Computed values

Q: What does r2SCAN+rVV10 give for a free-standing Hf₀.₅Zr₀.₅O₂ slab (parent phase: polar orthorhombic Pca21, orientation: (100), cation layers: 6) (polar axis c, Hf and Zr in alternate planes, 1×2 cell, bare, doped with 1 Mg for Hf and 1 O vacancy per 51 Å² cell, dopants in the outermost cation layer at the face with the lower vacuum level before doping) (remark: not checked against measurements)?
A: The mean Δ bond vector, doped vs undoped, cation layer 1 from the face with the higher undoped vacuum level is 0.00 Å, the mean Δ bond vector, doped vs undoped, cation layer 2 from the face with the higher undoped vacuum level is 0.01 Å, the mean Δ bond vector, doped vs undoped, cation layer 3 from the face with the higher undoped vacuum level is 0.01 Å, the mean Δ bond vector, doped vs undoped, cation layer 4 from the face with the higher undoped vacuum level is 0.03 Å, the mean Δ bond vector, doped vs undoped, cation layer 5 from the face with the higher undoped vacuum level is 0.13 Å and the mean Δ bond vector, doped vs undoped, cation layer 6 from the face with the higher undoped vacuum level is 0.56 Å.

Task: estimate the r2SCAN+rVV10 result for a wurtzite ZnO (0001) slab model (space group P63mc, 7 cation layers, no substrate) (2×2 cell, with 2 × (OH⁻ added on the positive face and H⁺ added on the negative face), doped with 1 Ca for Zn per 36 Å² cell, dopants in the outermost cation layer at the polarization's positive face) (remark: not checked against measurements).
Answer: dopant-induced mean bond-vector change of cation layer 1 (layers counted from the polarization's positive face) 0.34 Å, dopant-induced mean bond-vector change of cation layer 2 (layers counted from the polarization's positive face) 0.06 Å, dopant-induced mean bond-vector change of cation layer 3 (layers counted from the polarization's positive face) 0.02 Å, dopant-induced mean bond-vector change of cation layer 4 (layers counted from the polarization's positive face) 0.01 Å, dopant-induced mean bond-vector change of cation layer 5 (layers counted from the polarization's positive face) 0.00 Å and dopant-induced mean bond-vector change of cation layer 6 (layers counted from the polarization's positive face) 0.00 Å

Q: What does r2SCAN+rVV10 give for a T-phase (P42/nmc) HfO₂ (101) film with 6 layers of metal ions and vacuum on both sides (indexed on a 3.6 × 3.6 × 5.2 Å cell, 1×2 cell, bare, doped with 1 Si for Hf per 89 Å² cell, dopants in the middle layers) (remark: not checked against measurements)?
A: The dopant-induced mean bond-vector change of cation layer 1 (counted from each surface and averaged over both faces) is 0.15 Å, the dopant-induced mean bond-vector change of cation layer 2 (counted from each surface and averaged over both faces) is 0.14 Å and the dopant-induced mean bond-vector change of cation layer 3 (counted from each surface and averaged over both faces) is 0.15 Å.

Task: estimate the r2SCAN+rVV10 result for a free-standing (110) film of 6 cation layers cut from rutile (P42/mnm) TiO2 (2×1 cell, bare, doped with 1 Ce for Ti per 38 Å² cell, dopants in the middle layers) (remark: not checked against measurements).
Answer: dopant-induced mean bond-vector change of cation layer 1 (counted from each surface and averaged over both faces) 0.01 Å, dopant-induced mean bond-vector change of cation layer 2 (counted from each surface and averaged over both faces) 0.03 Å and dopant-induced mean bond-vector change of cation layer 3 (counted from each surface and averaged over both faces) 0.12 Å